Calculated properties

C replacing O neighboring Ba replacing Hf in monoclinic HfO₂ (No. 14) (charge +1, spin 1/2, on the O site with 3 Hf at a mean 2.08 Å, about C1 symmetry, nucleus: Hf with 7 O at 2.03 to 2.24 Å and 1 C at 2.46 Å, 2.46 Å from the atom with the most spin) was studied in PBEsol on HSE06 geometries (remark: this charge is never the stable one; the isotropic part lacks core polarization), where its isotropic hyperfine coupling constant of ¹⁷⁷Hf equals -7.32 MHz and its ¹⁷⁷Hf dipolar HFC A_dip (A∥ = A_iso + 2A_dip) equals 2.43 MHz.